interstitial C at the Σ5 (310)[001] symmetric tilt grain boundary in fcc Cu, one C atom per 0.20 nm² of boundary, pulled along its normal at 0 K with the lateral lattice held, 40-site bicrystal 3.6 Å across at its narrowest with boundaries 12 Å apart
functional: PBEsol
remark: not checked against measurements; too small to tell from the scatter between runs
change in ideal tensile strength relative to the clean grain boundary: -7.4 %